First-principles data

Crystal & Case & Theory & Remark & E$_B$(Zn 2p3/2) (adsorbate-free surface E$_{vac}$ = 0, calibrated to one experimental line) [eV] \\
\hline
pristine (10-10)-oriented slab of wurtzite-phase ZnO & surface Zn atom (bonded to 3 O, and to Cl of the adsorbate; 0.1 Å below the adsorbate-free surface's top heavy atom) beside the adsorbed product of the step Si2Cl6 → SiCl3* + SiCl3* (SiCl3 = trichlorosilyl), adsorbed at a surface density of 0.75 × 10¹⁴ per cm² & HSE06 ΔSCF on r2SCAN+rVV10 geometries & its lab check passed, but had no case like this; its calibration, in a metal, may not carry over; the product may have lower forms & 1026.42 \\
amorphous Al$_2$O$_3$ with a surface OH density of 7.2 nm⁻² & Zn atom (in C2H5Zn; bonded to C, and to 2 O of the surface) of the adsorbed product of the step O-H* + ZnEt2 → O-ZnEt* + C2H6, adsorbed at a surface density of 0.90 × 10¹⁴ per cm² & PBEsol ΔSCF on r2SCAN+rVV10 geometries & its lab check passed, but had no case like this; one small patch, and a learned potential made the glass; the surface is metastable, as it has a lower form; its calibration, in a metal, may not carry over; the product may have lower forms & 1027.57 \\